{"compound": "In3PAsSb", "space_group": "Pm", "system": "+2% biaxial strain in the (001) plane, other dimensions held", "method": "DFT (PBEsol)", "calculated band gap [eV]": 0.00}
{"compound": "Zn₇Al", "space_group": "Fm3̄m", "method": "r2SCAN+SOC", "density of states within about 0.2 eV of the Fermi level [states/eV per atom]": 0.261}
{"compound": "PbSnZnSe₃", "space_group": "I4mm", "system": "external pressure of 3 GPa", "method": "r2SCAN+rVV10", "calculated band gap [eV]": 0.00}
{"compound": "Sr₂AgAuBi₂", "space_group": "P4̄m2", "system": "-2% [100] uniaxial strain", "method": "DFT-LDA", "calculated band gap [eV]": 0.00}
{"compound": "BaHfN2O8", "space_group": "P-3m1", "method": "AM05", "mean electron effective mass [m_e]": 0.68}
{"compound": "V₄Fe₅Ga", "space_group": "P4/mmm", "method": "DFT (PBEsol)", "lattice constant a [Å]": 2.840, "lattice constant c [Å]": 14.14, "density [g/cm³]": 8.046, "mean distance to the nearest neighbour [Å]": 2.440}
{"compound": "Fe₁₄AlPb", "space_group": "Cmmm", "system": "with the lattice vectors of Fe₁₄AlGe", "method": "GAM", "net magnetic moment [μB/atom]": 2.16}
{"compound": "Hf₅FeZn₄", "space_group": "P4/mmm", "method": "DFT (PBEsol)", "calculated band gap [eV]": 0.00}